* low quartz (SiO2), Si-site Sb (Sb_Si), Δμ_i = 0 for all elements, relative to the elemental phases: HSE06 (remark: not checked against measurements) midgap formation energy 7.21 eV, stable charge state q at midgap E_F 0.00 e, charge-state +1 formation energy (E_F at the VB maximum) 3.58 eV, charge-state 0 formation energy (E_F at the VB maximum) 7.21 eV, charge-state -1 formation energy (E_F at the VB maximum) 11.17 eV
* [CrCl2(H2O)4]⁺(aq) = [CrCl2(OH)(H2O)3](aq) + H⁺(aq): r2SCAN-D4/SMD//B3LYP-D4 with no outer waters and a literature proton hydration energy (remark: the same calculation in ωB97M-V/SMD missed its lab check; the method's mean absolute error on like measurements is 4.0 log units) −log₁₀ K_a (T = 25 °C) 2.4
* intermetallic La2Rh7 (space group R-3m, no. 166), at the r2SCAN equilibrium geometry: HSE06 + Boltzmann transport with a constant mean free path (remark: not checked against measurements) [ρ(B) − ρ(0)]/ρ(0) (orbital, B ⊥ J, mean of three axes, Bλ = 100 T nm) 6.0 %, [ρ(B) − ρ(0)]/ρ(0) (orbital, B ⊥ J, mean of three axes, Bλ = 1000 T nm) 87 %, ordinary (orbital) longitudinal magnetoresistance averaged over three axes at a field–mean-free-path product of 100 T nm 2.7 %, ordinary (orbital) longitudinal magnetoresistance averaged over three axes at a field–mean-free-path product of 1000 T nm 31 %
* atomic Cl adsorbed on Cu(100), with half a layer of Cl in fourfold hollows (c(2×2)), 0.99 adsorbates per nm²: r2SCAN+rVV10 surface distortion energy 1.42 eV, E_int between the deformed adsorbate and surface -3.13 eV, adsorption energy contribution from nonlocal vdW correlation -0.23 eV, zero-point vibrational energy difference upon adsorption 0.04 eV, maximum harmonic frequency of the adsorbate 278 cm⁻¹
* amorphous Al2O3 with 7.2 OH/nm², reaction [C4H9O3P]H* + MoO2Cl2 → [C4H9O3P]MoO2Cl* + HCl at a full inhibitor layer of butylphosphonic acid (bound by BuPO3H2 + OH* → PC4H10O3* + H2O; 5.4 per nm²), less one molecule per cell,, cell footprint 1.11 nm², gas pressure set to 10 Pa: transition-state theory on rev-vdW-DF2//r2SCAN+rVV10 (remark: not checked against measurements; no saddle was found; one patch of a glass that a learned potential made; the products lie above the transition state; the reference layer relaxed to a lower form; the slab has a lower form; with estimated vibrations) log10(net TOF / s⁻¹) at 250 °C, without competing reactions 0.3, log10(net TOF / s⁻¹) at 400 °C, without competing reactions 0.0, log10(net TOF / s⁻¹) at 550 °C, without competing reactions -0.1
* adsorbate-free m-ZrO2(-111), reaction Zr* + TaCl5(g) → [1 Ta in Zr's place, with 1 Cl adsorbed]* + ZrCl4(g) at a top Zr atom (originally bonded to 6 O), periodic surface cell, 1.33 nm² in area: r2SCAN+rVV10 (remark: not checked against measurements) conversion-step reaction energy (negative = exothermic) -1.33 eV
* molybdenum phosphide MoP (space group P-6m2, no. 187), freestanding 1.13-nm-thick (11-20)-oriented thin film, 7-layer slab at 300 K, current in the [1-100] direction: RPBE on rescaled r2SCAN geometries (remark: not checked against measurements; functionals differ widely on its moments; very sensitive to the Fermi level) Sharvin conductance per unit width with E_F shifted by -0.2 eV 5.97 G₀/nm, Sharvin conductance per unit width with E_F shifted by -0.1 eV 4.74 G₀/nm, Sharvin conductance per unit width with E_F shifted by +0.1 eV 4.95 G₀/nm, Sharvin conductance per unit width with E_F shifted by +0.2 eV 5.70 G₀/nm
* monoclinic HfO2 (space group P21/c), Ti on Hf's site next to interstitial O, charge -2, on the O site with 3 Hf at 2.04 to 2.14 Å, atom: Ti with 7 O at 1.88 to 2.41 Å, part of the defect: r²SCAN ground-state Bader charge of Ti 2.30 e
* 2D Ga2S3 monolayer of the α-In2Se3 structure type, in a form that is polar, but stacked as AbBaC, on the polar form's lattice: LDA (remark: not checked against measurements) total energy referenced to the polar state 8.45 meV per 5-atom cell
* Be-substituted wurtzite ZnO (50% cation-site substitution), cell and ions relaxed to zero stress, single Zn24Be24O48 SQS cell: LDA (remark: not checked against measurements) a 2.929 angstrom, lattice parameter c 4.741 angstrom
* oxidative attack of aqueous H2O2, together with HCl, on the Ge–Si bond of the SiGe model cluster GeH2(SiH3)-SiH3, one-step oxidation by 1 molar preassociated etchant with 3 added explicit waters: ωB97M-V/SMD//B3LYP-D4 (remark: this method missed its lab check) electronic energy of the reactant complex relative to the isolated reactants -25.2 kJ/mol, electronic energy of the transition state relative to the separated reactants (Ge-O forms, Si-O forms, Ge-Si breaks, O-O breaks and H transfer) 91.5 kJ/mol, ΔE_elec of the product complex vs. separated reactants -470.5 kJ/mol
* a-In–Ga–Zn–O with cation ratio In:Ga:Zn = 10:1:1, In atom (neighbours O at 2.06, 2.08, 2.09, 2.09 and 2.38 Å; nearest metal In at 3.11 Å; 2.36 Å from the defect) at an O vacancy (charge +2; the missing O was bonded to 4 In; nearest metals In at 2.1 Å, In at 2.4 Å, In at 2.6 Å, In at 2.6 Å and Zn at 3.4 Å): HSE06 ΔSCF on r2SCAN geometries (remark: not checked against measurements; a learned potential made the glass; without the cell's charged background, about 0.2 eV higher per unit of positive charge) E_B(In 3d) − ⟨E_B(In 3d, defect-free film)⟩ 0.32 eV